Calculated properties

Q: What does ωB97X-D3(BJ) give for the gas-phase protolysis Ni(acac)2 + CH3OH → Ni(CH3O)(acac) + Hacac (Hacac: acetylacetone (enol), acac: acetylacetonate)?
A: The H-O distance (reacting bond in the second reactant) is 0.96 Å and the H-O Mayer bond order (reacting bond in the second reactant) is 0.98.

Q: What does harmonic transition-state theory on optB88-vdW//rev-vdW-DF2 give for surface decomposition of WOF4* to WF4* + O* on the Si termination of tetragonal-phase WSi2(112) (remark: the same calculation in rev-vdW-DF2 missed its lab check on barriers; the surface itself rearranges; a lower path, on which other bonds change too, may exist; only an estimate, as no saddle converged)?
A: The log10 of the backward rate constant in s⁻¹ (300 °C, per site at unit coverages) is -4.3.

Q: What does DD-PBE0 give for oxygen vacancy in amorphous indium–gallium oxide (In:Ga atomic ratio 2:1) (model 1 (180 atoms/cell)) (remark: a learned potential made the glass; not checked against measurements)?
A: The long-range migration barrier from the deepest site (charge +2) is 1.25 eV.

Q: What does HSE06 on r2SCAN geometries give for an O atom (bonded to 1 In and 2 Zn at 1.85 to 2.08 Å) in InGaZnO4 (amorphous, quench rate = 270 K/ps) (pristine, quenched model 2) (remark: such values missed their lab check; a learned potential made the glass)?
A: The quadrupole coupling C_Q of ¹⁷O is 3.20 MHz.

Q: What does harmonic transition-state theory on RPBE//rev-vdW-DF2 give for Al(CH3)3* → Al(CH3)2* + CH3* on Rh(111) with 3.0 CH3/nm² preadsorbed (in-plane cell area 1.01 nm²) (remark: the layer rearranges into a higher form than its reference, and a lower one may exist; the search may have missed a lower arrangement of the layer; only an estimate, as no saddle converged; may be too fast, as any rise to the separated fragments isn't counted)?
A: The log10 of the forward rate constant in s⁻¹ (200 °C) is 13.0, the log10 of the forward rate constant in s⁻¹ (300 °C) is 13.1, the log10 of the forward rate constant in s⁻¹ (400 °C) is 13.1 and the log10 of the reaction probability per collision from the gas (300 °C, if the layer doesn't block it) is 0.0.

Q: What does ωB97M-V/SMD//B3LYP-D4 with no outer waters give for [Zn(C6H4O2)(OH)(H2O)]- (solvent: water) (distorted tetrahedral, singlet, ligand bound by 2 phenolic O; ligand, in any protonation state: catecholate)?
A: The HOMO energy is -7.110 eV, the LUMO energy (may be a diffuse state) is 0.658 eV, the continuum solvation energy is -296.7 kJ/mol and the dipole moment (about the center of mass) is 5.23 D.

Q: What does ωB97M-V//PBE0-D3(BJ) give for the gas-phase reaction PH2(OH) → PH2 + OH (remark: not checked against measurements)?
A: The bond dissociation enthalpy at 298 K is 375.9 kJ/mol, the Gibbs energy of reaction at 298 K and 1 bar is 333 kJ/mol, the Gibbs energy of reaction at 500 K and 1 bar is 303 kJ/mol and the Gibbs energy of reaction at 700 K and 1 bar is 273 kJ/mol.

Q: What does DFT (r2SCAN) give for SnO2 (P42/mnm) with Si on 3.12% of the Sn sites (8.6×10²⁰ cm⁻³) (periodic array of neutral dopants, at the undoped r2SCAN lattice, site symmetry mmm) (remark: not checked against measurements)?
A: The mean nearest-neighbor distance of Si is 1.858 Å, the shortest nearest-neighbor distance of Si is 1.842 Å, the longest nearest-neighbor distance of Si is 1.889 Å, the displacement of Si from the lattice site is 0.00 Å and the mean nearest-neighbor distance of the replaced atom in the undoped host is 2.064 Å.

Task: estimate the DFT (r2SCAN) result for vacancy-mediated migration of Ru in NbB2 in #191 (occupying the Nb lattice site, associated with a missing Nb atom) (remark: not checked against measurements; the ideal crystal is unstable in this method).
Answer: solute-vacancy binding energy (positive if they attract) -0.02 eV

Q: What does RPBE-D3(0) on r2SCAN+rVV10 geometries give for one H atom on free-standing monolayer h-BN with a four-atom hole (one N and its three neighbours) whose 6 rim atoms are replaced by O (at the maximum of the minimum-energy path through the sheet)?
A: The net spin moment is 1 μB.

Q: What does r2SCAN+rVV10 give for a free-standing (110) film of 8 cation layers cut from monoclinic (P21/c) ZrO2 (with 2 H2O taken up on each face per 39 Å² cell) (remark: not checked against measurements)?
A: The mean bond length in cation layer 1 (counted from the surface, mean of both faces) is 2.124 Å, the mean bond length in cation layer 2 (counted from the surface, mean of both faces) is 2.149 Å, the mean bond length in cation layer 3 (counted from the surface, mean of both faces) is 2.140 Å and the mean bond length in cation layer 4 (counted from the surface, mean of both faces) is 2.143 Å.

Task: estimate the rev-vdW-DF2 result for the reaction SiH2Br* → SiH2* + Br* on Si-terminated C49-TiSi2(021) (axes a < c < b) (remark: not checked against measurements).
Answer: reaction energy (each species adsorbed separately) -0.42 eV

Task: estimate the BEEF-vdW on rev-vdW-DF2 geometries result for an ordered monolayer of the thiol C18H38S (R-SH → RS* + H*, R = octadecyl, H* on a surface anion) on bare rutile TiO2(110) (2.61 × 10¹⁴ molecules/cm², 1 per cell) (remark: this kind of calculation missed its lab check; sensitive to the slab's thickness; such changes were mostly too negative).
Answer: change in work function on coating (the step in the vacuum level, with no band bending) -0.66 eV

Q: What does r2SCAN on r2SCAN+rVV10 geometries give for a C atom (bonded to O and S, and to Ir of the surface) of intact adsorbed COS on pristine Ir(111) (surface coverage 0.98 nm⁻²) (remark: at best metastable, as a reacted form is lower)?
A: The Bader charge of C (ground state) is 0.55 e, the Bader charge of C (with the core hole, counting its charge) is -0.27 e and the adsorbate's gain of Bader electrons with the core hole (which overstates the charge transfer) is 1.02.

Task: estimate the r2SCAN + defect scattering theory result for NiSi in #62 (remark: not checked against measurements; this defect holds the excess only above a site fraction of about 2e-08 at 400 °C).
Answer: residual resistivity per at.% of excess Ni (dilute limit, with Ni on Si's site as the compensating defect) 10.5 μΩ cm

Task: estimate the ωB97M-V//r2SCAN+rVV10 result for the reaction O-[C3H9Si]* + Ru(EtCp)2 → O-Ru(EtCp)* + [C3H9Si]EtCp (Ru(EtCp)2 = bis(ethylcyclopentadienyl)ruthenium) at a full inhibitor layer of (dimethylamino)trimethylsilane (bound by SiMe3(NMe2) + H* → SiC3H9* + C2H7N; 2.5 per nm²), less one molecule per cell, on low-cristobalite SiO2(101) carrying 4.9 single (non-geminal) silanols per nm² (A = 1.63 nm² per cell) (remark: not checked against measurements).
Answer: reaction energy (from the separated reactants to the adsorbed products) 2.60 eV

Task: estimate the HSE06 on r2SCAN+rVV10 geometries result for wurtzite GaN doped with 25% Sc on the cation sites (stress-free, one Ga36Sc12N48 SQS, homogeneous ferroelectric reversal along the path through the layered-hexagonal nonpolar reference) (remark: not checked against measurements).
Answer: switching barrier 276.1 meV per formula unit

Q: What does LAK on r2SCAN geometries give for an O atom (bonded to 2 In and 1 Ga; 3.60 Å from the defect) at an O vacancy holding one H (charge -1; as H on metal; the missing O was bonded to 2 In and 1 Ga; nearest metals Ga at 1.5 Å, In at 1.7 Å, In at 2.3 Å, Ga at 3.8 Å and In at 3.9 Å) in amorphous phase of In-Ga-Zn-O with 2:1:1 cation stoichiometry (remark: such values missed their lab check; a learned potential made the glass; metals trap two of the electrons, and in HSE06 such forms are almost never as stable as charge +1)?
A: The quadrupole coupling C_Q of ¹⁷O is 3.47 MHz.

Q: What does HSE06 on r2SCAN+rVV10 geometries give for Ti-doped m-ZrO2 (P21/c), 6.25 cat% Ti (polar-phase (111) in-plane lattice, ε_∥ = 0%, this phase in its lowest-energy epitaxial orientation, single quasirandom Zr30Ti2O64 supercell) (remark: not checked against measurements; the monoclinic phase is strongly distorted)?
A: The highest filled level relative to the polar Pca21 film's (aligned at the anions) is -0.22 eV and the lowest empty level relative to the polar Pca21 film's (aligned at the anions) is 0.17 eV.

Task: estimate the ωB97M-V//r2SCAN+rVV10 result for the reaction Ni* + Cl* + Hhfac(g) → Ni(hfac)* + HCl(g) at a top Ni atom (originally bonded to 5 Cl) on NiCl2(10-14) (1.44 nm² cell) (remark: not checked against measurements).
Answer: reaction energy of the ligand's uptake 0.30 eV

Q: What does r2SCAN ΔSCF on r2SCAN+rVV10 geometries give for a surface Mg atom (bonded to 5 O, and to N of the adsorbate; 0.1 Å above the adsorbate-free surface's top heavy atom) beside intact adsorbed NH3 on bare MgO(100) (coverage 0.71 per nm²)?
A: The core-level Mg 2p3/2 binding-energy shift (relative to the substrate's own line) is 0.40 eV, the initial-state part of the Mg 2p3/2 shift (relative to the substrate's own line) is 0.16 eV and the final-state (screening) part of the Mg 2p3/2 shift (relative to the substrate's own line) is 0.24 eV.

Task: estimate the hybrid DFT (HSE06) result for Br on O's site in bixbyite In2O3 in Ia-3 (in its lowest form at each charge) (remark: not checked against measurements).
Answer: relaxation volume (charge +1, Fermi level at the valence band top) 16.3 Å³, relaxation volume (charge +1, Fermi level at the conduction band bottom) 22.3 Å³, slope of the formation energy with tensile biaxial strain in the (001) plane (charge +1, Fermi level at the valence band top, minimum over orientations) -208 meV/%, slope of the formation energy with tensile biaxial strain in the (001) plane (charge +1, Fermi level at the valence band top, maximum over orientations) -133 meV/%, slope of the formation energy with tensile strain under uniaxial stress along [110] (charge +1, Fermi level at the valence band top, minimum over orientations) -133 meV/% and slope of the formation energy with tensile strain under uniaxial stress along [110] (charge +1, Fermi level at the valence band top, maximum over orientations) 3 meV/%

Q: What does harmonic transition-state theory on r2SCAN+rVV10//rev-vdW-DF2 give for the reaction SiH2N(CH3)2* → N(CH3)2* + SiH2* on Si-terminated PtSi(011) (axes b < a < c) (remark: the same calculation in rev-vdW-DF2 missed its lab check on barriers)?
A: The log10 of the forward rate constant in s⁻¹ (200 °C) is 7.1, the log10 of the forward rate constant in s⁻¹ (300 °C) is 8.2, the log10 of the forward rate constant in s⁻¹ (400 °C) is 9.0 and the log10 of the backward rate constant in s⁻¹ (300 °C, per site at unit coverages) is 6.8.

Q: What does ωB97M-V//ωB97X-D3(BJ) give for the gas-phase dissociation Si(OMe)3⁻ → Si(OMe)2 + OCH3⁻ (remark: not checked against measurements)?
A: The dissociation energy at 0 K is 2.67 eV.